{"formula": "MnAl12", "sg": "Im-3", "xc": "r²SCAN", "ΔEf [eV/atom]": -0.1}
{"formula": "GeIr2O6", "sg": "P42/mnm", "xc": "r²SCAN", "ΔEf [eV/atom]": -1.2}
{"formula": "cubic BaKAs", "sg": "F-43m", "xc": "r²SCAN", "ΔEf [eV/atom]": -1.0}
{"formula": "tetragonal Pd2CoFeAs2", "sg": "P-4m2", "xc": "r²SCAN", "ΔEf [eV/atom]": -0.2}
{"formula": "monoclinic Au3YO3", "sg": "P21/m", "xc": "r²SCAN", "ΔEf [eV/atom]": -1.4}
{"formula": "tetragonal CoFeMn", "sg": "I4mm", "xc": "r²SCAN", "ΔEf [eV/atom]": -0.1}
{"formula": "triclinic Mg6As", "sg": "P-1", "xc": "r²SCAN", "ΔEf [eV/atom]": -0.2}
{"formula": "YAl3S6", "sg": "Pbca", "xc": "r2SCAN+rVV10", "ΔEf [eV/atom]": -1.5}
{"formula": "triclinic Ti2SiO6", "sg": "P1", "xc": "r²SCAN", "ΔEf [eV/atom]": -3.2}
{"formula": "theta-Ga2Cu", "sg": "P4/mmm", "xc": "r²SCAN", "ΔEf [eV/atom]": -0.1}
{"formula": "monoclinic FeMnAgO4", "sg": "P2/c", "xc": "r2SCAN+U", "ΔEf [eV/atom]": -1.4}
{"formula": "YCrNbO7", "sg": "P21/c", "xc": "r2SCAN+rVV10", "ΔEf [eV/atom]": -2.8}
{"formula": "trigonal Sn2NiCo3", "sg": "P-3m1", "xc": "r²SCAN", "ΔEf [eV/atom]": 0.1}
{"formula": "trigonal Sn8Sr", "sg": "P-3m1", "xc": "r2SCAN+rVV10", "ΔEf [eV/atom]": -0.2}
{"formula": "monoclinic Au4NiS3", "sg": "C2/c", "xc": "r²SCAN", "ΔEf [eV/atom]": -0.2}
{"formula": "rutile IrO2", "expt.": "formation enthalpy -242 kJ/mol", "xc": "r²SCAN", "ΔEf [eV/atom]": -0.9}
{"formula": "La2FeTe4", "sg": "Immm", "xc": "r2SCAN+rVV10", "ΔEf [eV/atom]": -1.4}
{"formula": "TiSn3Sb5", "sg": "P2221", "case": "no spin", "xc": "r2SCAN+rVV10", "ΔEf [eV/atom]": 0.0}
{"formula": "tetragonal RuBiLaO5", "sg": "P4/nmm", "xc": "r2SCAN+rVV10", "ΔEf [eV/atom]": -1.8}
{"formula": "trigonal Rh4O3", "sg": "P321", "xc": "r²SCAN", "ΔEf [eV/atom]": -0.5}
{"formula": "NiInGe", "sg": "P4/mbm", "xc": "r²SCAN", "ΔEf [eV/atom]": -0.1}
{"formula": "monoclinic HfLi2O3", "sg": "C2/c", "expt.": "formation enthalpy -1774 kJ/mol (monoclinic, 298 K)", "xc": "r²SCAN", "ΔEf [eV/atom]": -3.0}
{"formula": "trigonal SnC", "sg": "P-3m1", "xc": "r2SCAN+rVV10", "ΔEf [eV/atom]": 0.1}
{"formula": "Mg3TaO5", "sg": "P1", "xc": "r²SCAN", "ΔEf [eV/atom]": -2.9}
{"formula": "tetragonal Li3Be2PO4F4", "sg": "P-4", "xc": "r²SCAN", "ΔEf [eV/atom]": -3.0}
{"formula": "tetragonal Ga5ScAs", "sg": "P4/nmm", "xc": "r²SCAN", "ΔEf [eV/atom]": -0.3}
{"formula": "hexagonal Fe3CuO5", "sg": "P-62m", "xc": "r2SCAN+U", "ΔEf [eV/atom]": -1.2}
{"formula": "tetragonal PtCo2Ge", "sg": "I-4m2", "xc": "r²SCAN", "ΔEf [eV/atom]": -0.1}
{"formula": "orthorhombic Zr4CrO8", "sg": "P21212", "xc": "r²SCAN", "ΔEf [eV/atom]": -3.3}
{"formula": "trigonal CoMgC", "sg": "P3", "xc": "r²SCAN", "ΔEf [eV/atom]": 0.1}
{"formula": "LuTe2", "sg": "C2/m", "xc": "r²SCAN", "ΔEf [eV/atom]": -1.2}
{"formula": "monoclinic Al2Sr2SiO7", "sg": "P21", "expt.": "Al2Sr2SiO7 (P-421m): formation enthalpy -941.83 kcal/mol, or -3.4035 eV/atom (298 K)", "xc": "r²SCAN", "ΔEf [eV/atom]": -3.3}